Calculated properties

An iron-for-vanadium substitution (Fe_V) (site 4 of 4) in V15Ru (Pm-3m) (1 of 30 replaced) was studied in PBEsol, where its electronic density of states near the Fermi level (within about 0.4 eV) equals 1.334 states/eV per atom.